At the PET-MAD-S 1.6 (machine-learned potential) level, Ti8Pb in I4/mmm, No. 139 shows a shear modulus (Hill average) of 44.47 GPa, a Young's modulus (Hill average) of 115.7 GPa, an elastic constant C11 of 173.1 GPa, an elastic constant C12 of 48.52 GPa, an elastic constant C13 of 80.93 GPa and an elastic constant C33 of 111.5 GPa.
According to SevenNet-0 (machine-learned potential), Al2SnS in I-42d, No. 122 has a shear modulus (Hill average) of 12.18 GPa, a Young's modulus (Hill average) of 34.27 GPa, an elastic constant C11 of 74.46 GPa, an elastic constant C12 of 60.71 GPa, an elastic constant C13 of 53.51 GPa and an elastic constant C33 of 67.59 GPa.
According to PET-OMAD-S (machine-learned potential), CaLi2Ga in Fm-3m, No. 225 has a shear modulus (Hill average) of 12.14 GPa, a Young's modulus (Hill average) of 32.09 GPa, a Poisson's ratio (Hill average) of 0.322, a longitudinal speed of sound in a polycrystal of 4.161 km/s, a transverse speed of sound in a polycrystal of 2.131 km/s and an elastic Debye temperature of 265.4 K.
At the DFT (PBEsol) level, Cd3Zn2Se4Te in R3m, No. 160 shows a shear modulus (Hill average) of 17.62 GPa, a Young's modulus (Hill average) of 47.52 GPa, an elastic constant C11 of 76.90 GPa, an elastic constant C12 of 38.32 GPa, an elastic constant C13 of 36.71 GPa and an elastic constant C33 of 94.16 GPa.
According to r2SCAN meta-GGA, MoZn4Cd2 in I4/mmm, No. 139 has a shear modulus (Hill average) of 45.67 GPa, a Young's modulus (Hill average) of 118.3 GPa, an elastic constant C11 of 171.8 GPa, an elastic constant C12 of 39.03 GPa, an elastic constant C13 of 79.44 GPa and an elastic constant C33 of 128.6 GPa.
At the PET-OMAD-S (machine-learned potential) level, Pt6GeSi2 in Cmcm shows a shear modulus (Hill average) of 57.51 GPa, a Young's modulus (Hill average) of 158.0 GPa, a highest zone-centre vibration of the computed cell of 381.4 cm⁻¹, an energy relative to the Fmmm order of -5.535 meV/atom, a Poisson's ratio (Hill average) of 0.374 and a longitudinal speed of sound in a polycrystal of 4.315 km/s.
At the r2SCAN meta-GGA level, CdGeCl6 in R-3, No. 148 shows a shear modulus (Hill average) of 17.36 GPa, a Young's modulus (Hill average) of 44.04 GPa, an elastic constant C11 of 49.14 GPa, an elastic constant C12 of 15.28 GPa and an elastic constant C13 of 23.50 GPa.
According to PET-OMat-S (machine-learned potential), Hf2Co2Au in P4/mbm, No. 127 has a shear modulus (Hill average) of 52.05 GPa, a Young's modulus (Hill average) of 140.8 GPa, an elastic constant C11 of 219.3 GPa, an elastic constant C12 of 124.1 GPa, an elastic constant C13 of 137.5 GPa and an elastic constant C33 of 192.8 GPa.
At the MACE-MPA-0 (machine-learned potential) level, Y4Ti3O12 in R-3, No. 148 shows a shear modulus (Hill average) of 80.20 GPa, a Young's modulus (Hill average) of 208.7 GPa, an elastic constant C11 of 316.5 GPa, an elastic constant C12 of 167.9 GPa, an elastic constant C13 of 105.8 GPa and an elastic constant C33 of 225.7 GPa.
According to DFT (PBEsol), TlTaO4 in P2/c, No. 13 has a shear modulus (Hill average) of 51.36 GPa, a Young's modulus (Hill average) of 138.1 GPa, a Poisson's ratio (Hill average) of 0.344, a longitudinal speed of sound in a polycrystal of 4.729 km/s and a transverse speed of sound in a polycrystal of 2.303 km/s.
According to PET-MAD-S 1.6 (machine-learned potential), Pb5SSe4 in C2/m has a shear modulus (Hill average) of 23.08 GPa, a Young's modulus (Hill average) of 59.87 GPa, a Poisson's ratio (Hill average) of 0.297, a longitudinal speed of sound in a polycrystal of 3.176 km/s, a transverse speed of sound in a polycrystal of 1.706 km/s and an elastic Debye temperature of 184.6 K.
At the PET-OMat-S (machine-learned potential) level, AlTa2Nb4 in C2/m shows a shear modulus (Hill average) of 38.21 GPa, a Young's modulus (Hill average) of 106.1 GPa, a Poisson's ratio (Hill average) of 0.388, a longitudinal speed of sound in a polycrystal of 4.576 km/s, a transverse speed of sound in a polycrystal of 1.954 km/s and an elastic Debye temperature of 250.8 K.
According to EAM (force field), Pt2PdCo3 in P3m1, No. 156 has a shear modulus (Hill average) of 66.14 GPa, a Young's modulus (Hill average) of 179.6 GPa, an elastic constant C11 of 320.2 GPa, an elastic constant C12 of 171.3 GPa, an elastic constant C13 of 149.2 GPa and an elastic constant C33 of 319.6 GPa.
According to EAM (force field), Pd7Cu2 in C2/m, No. 12 has a shear modulus (Hill average) of 49.59 GPa, a Young's modulus (Hill average) of 136.3 GPa, a Poisson's ratio (Hill average) of 0.374, a longitudinal speed of sound in a polycrystal of 4.661 km/s, a transverse speed of sound in a polycrystal of 2.091 km/s and an elastic Debye temperature of 290.1 K.
According to PET-MAD-S 1.6 (machine-learned potential), La3Au3Sb2AsH3 in R3, No. 146 has a shear modulus (Hill average) of 29.10 GPa, a Young's modulus (Hill average) of 76.71 GPa, an elastic constant C11 of 128.4 GPa, an elastic constant C12 of 60.12 GPa, an elastic constant C13 of 47.87 GPa and an elastic constant C33 of 83.95 GPa.
According to PET-OMat-S (machine-learned potential), AlB6P7 in R3 has a shear modulus (Hill average) of 116.6 GPa, a Young's modulus (Hill average) of 271.0 GPa, an elastic constant C11 of 297.4 GPa, an elastic constant C12 of 52.55 GPa, an elastic constant C13 of 46.09 GPa and an elastic constant C33 of 320.6 GPa.
According to DFT (PBEsol), Mn2CrSi in I4/mmm, No. 139 (remark: doubtful) has a shear modulus (Hill average) of 76.39 GPa, a Young's modulus (Hill average) of 205.1 GPa, an elastic constant C11 of 372.2 GPa, an elastic constant C12 of 101.5 GPa, an elastic constant C13 of 194.5 GPa and an elastic constant C33 of 237.9 GPa.
At the PET-OMat-S (machine-learned potential) level, Zr3Al4 in Immm, No. 71 shows a shear modulus (Hill average) of 62.92 GPa, a Young's modulus (Hill average) of 157.0 GPa, a Poisson's ratio (Hill average) of 0.248, a longitudinal speed of sound in a polycrystal of 6.294 km/s, a transverse speed of sound in a polycrystal of 3.645 km/s and an elastic Debye temperature of 450.4 K.
According to DFT (PBEsol), Hg2MnPN4 in Fmm2, No. 42 has a shear modulus (Hill average) of 51.92 GPa, a Young's modulus (Hill average) of 140.5 GPa, a highest zone-centre vibration of the computed cell of 838.4 cm⁻¹, a largest spin moment on one atom of 3.179 μB, a Poisson's ratio (Hill average) of 0.353 and a longitudinal speed of sound in a polycrystal of 5.060 km/s.
According to PBEsol+D3(BJ), Sb2Se3 in P-3m1 has a shear modulus (Hill average) of 23.47 GPa, a Young's modulus (Hill average) of 61.70 GPa, an elastic constant C11 of 89.33 GPa, an elastic constant C12 of 39.04 GPa, an elastic constant C13 of 39.82 GPa and an elastic constant C33 of 83.01 GPa.
According to SevenNet-l3i5 (machine-learned potential), NaLi3Ta4O12 in Im-3, No. 204 has a shear modulus (Hill average) of 94.56 GPa, a Young's modulus (Hill average) of 227.9 GPa, an elastic constant C11 of 308.5 GPa, an elastic constant C12 of 38.94 GPa, an elastic constant C44 of 74.34 GPa and a Poisson's ratio (Hill average) of 0.205.
At the MACE-MPA-0 (machine-learned potential) level, IrCo2NiGa4 in R-3m, No. 166 shows a shear modulus (Hill average) of 47.14 GPa, a Young's modulus (Hill average) of 130.2 GPa, an elastic constant C11 of 264.3 GPa, an elastic constant C12 of 143.5 GPa, an elastic constant C13 of 129.8 GPa and an elastic constant C33 of 299.5 GPa.
According to MACE-MPA-0 (machine-learned potential), InAl3Sb3As in P3m1, No. 156 has a shear modulus (Hill average) of 22.69 GPa, a Young's modulus (Hill average) of 59.00 GPa, an elastic constant C11 of 77.59 GPa, an elastic constant C12 of 35.64 GPa, an elastic constant C13 of 29.37 GPa and an elastic constant C33 of 100.8 GPa.
At the PET-OMat-S (machine-learned potential) level, Ru2NiAl in P4/mmm, No. 123 shows a shear modulus (Hill average) of 98.16 GPa, a Young's modulus (Hill average) of 256.8 GPa, an elastic constant C11 of 410.1 GPa, an elastic constant C12 of 85.58 GPa, an elastic constant C13 of 186.7 GPa and an elastic constant C33 of 272.6 GPa.